Calculated properties

We ran r²SCAN+rVV10 with HSE06 band edges on tetragonal CaMoO4(001) on a rhombohedral Bi2GeTe4(0001) substrate (remark: this method missed its lab check) and found that its conduction band offset (CaMoO4 relative to Bi2GeTe4) is 1.60 eV.